| crystal | symmetry | system | functional | remark | result |
|---|---|---|---|---|---|
| wurtzite ZnO(10-10) fluorinated to 11.9 F/nm² | - | surface F atom (bonded to Zn, and to Ga of the adsorbate; 0.3 Å below the adsorbate-free surface's top heavy atom) beside reacted GaMe3 (split into C2H6Ga (on F and O) and CH3 (on Zn)), 0.75 nm⁻² coverage | r²SCAN on r²SCAN+rVV10 geometries | the surface is metastable, as it has a lower form; other products may be lower | ground-state q<sub>Bader</sub>(F) -0.77 e; QTAIM charge of F in the presence of the core hole, including the hole's charge -0.03 e |
| bare AlN(10-10) | - | F atom (bonded to Al of the surface; one of 2 alike) of reacted XeF2 (split into Xe (on Al) and 2 × F (on Al)), coverage 1.08 per nm² | r²SCAN on r²SCAN+rVV10 geometries | other products may be lower | ground-state q<sub>Bader</sub>(F) -0.86 e; QTAIM charge of F in the presence of the core hole, including the hole's charge -0.01 e; Bader electrons gained by the adsorbate upon core-hole creation (overestimates the charge transfer) 0.12; range (max − min) of F 1s shifts over like atoms in the initial-state approximation 0.07 eV |
| bare bixbyite In2O3(111) | - | F atom (bonded to 2 In of the surface; F-surface In 2.21 to 2.30 Å) of reacted NF3 (split into NO (with O from the slab, on O) and 3 × F (on In)), coverage 0.56 per nm² | r²SCAN on r²SCAN+rVV10 geometries | other products may be lower | ground-state q<sub>Bader</sub>(F) -0.78 e; QTAIM charge of F in the presence of the core hole, including the hole's charge -0.04 e; Bader electrons gained by the adsorbate upon core-hole creation (overestimates the charge transfer) 0.23 |
| hydroxylated monoclinic ZrO2(-111), with 4.5 bridging OH per nm² | - | F atom (bonded to Cl; accepting an H bond from O) of intact adsorbed ClF3, coverage 0.75 per nm² | r²SCAN on r²SCAN+rVV10 geometries | at best metastable, as a reacted form is lower | ground-state q<sub>Bader</sub>(F) -0.47 e |
| a-Si<sub>3</sub>N<sub>4</sub> terminated by F (4.3 nm⁻²) and NH (4.3 nm⁻²) | - | F atom (bonded to W; one of 6 alike) of intact adsorbed WF6, 0.86 nm⁻² coverage | r²SCAN on r²SCAN+rVV10 geometries | one small patch, and a learned potential made the glass; the surface is metastable, as it has a lower form; at best metastable, as a reacted form is lower; less sure, as electrons probably drifted into a level that the hole pulls down | QTAIM charge of F in the presence of the core hole, including the hole's charge 0.06 e; Bader electrons gained by the adsorbate upon core-hole creation (overestimates the charge transfer) 0.24 |
| adsorbate-free β-Ga<sub>2</sub>O<sub>3</sub>(010) | - | F atom (in F5W; bonded to W, and to Ga of the surface; F-W 2.28 Å, F-surface Ga 1.84 Å) of reacted WF6 (split into F5W (on Ga and O) and F (on Ga)), 0.73 nm⁻² coverage | r²SCAN on r²SCAN+rVV10 geometries | the surface is metastable, as it has a lower form; other products may be lower | ground-state q<sub>Bader</sub>(F) -0.70 e; QTAIM charge of F in the presence of the core hole, including the hole's charge 0.00 e; Bader electrons gained by the adsorbate upon core-hole creation (overestimates the charge transfer) 0.29 |
| pristine hexagonal La<sub>2</sub>O<sub>3</sub>(0001) | - | F atom (bonded to C; one of 5 alike) of intact adsorbed hexafluoroacetylacetone (enol), 0.83 nm⁻² coverage | r²SCAN on r²SCAN+rVV10 geometries | - | ground-state q<sub>Bader</sub>(F) -0.67 e; range (max − min) of F 1s shifts over like atoms in the initial-state approximation 0.29 eV |
| hydroxylated monoclinic HfO2(001), with 7.6 bridging OH per nm² | - | F atom (bonded to Xe) of intact adsorbed XeF2, coverage 0.95 per nm² | r²SCAN on r²SCAN+rVV10 geometries | at best metastable, as a reacted form is lower | ground-state q<sub>Bader</sub>(F) -0.56 e |
| zircon-type hafnium(IV) silicate | - | fluorine-titanium pair (F<sub>O</sub>–Ti<sub>Hf</sub>), charge +1, atom: F with 1 Si at 1.66 Å and 1 Hf at 2.22 Å, part of the defect | DFT-r2SCAN | - | F Bader charge q (ground state) -0.86 e |
| SrF<sub>2</sub> (strontium difluoride) | No. 225 | isostructural with calcium fluoride | DFT-r2SCAN | - | net Bader charge of F on the site with 4 Sr and 6 F nearest neighbors -0.86 e; Bader charge of Sr on the site beside 8 F 1.72 e |
| TaN | P-6m2 | cleavage through a sheet of F on N sites in the (10-10) plane, WC-type structure, 2.95 F per nm² or 1 per 4 primitive cells of the plane, neutral cell, cut between atomic planes 1.70 Å apart, with N outermost on one side and Ta on the other, with F on the relaxed surface after cleaving, on the side cut with N outermost | DFT-r2SCAN | r2SCAN probably overstates the clean faces' magnetism | Bader charge on F -0.80 e; minimum F-Ta distance 2.297 Å; vertical position of F with respect to the outermost host atom (positive outward) 0.14 Å |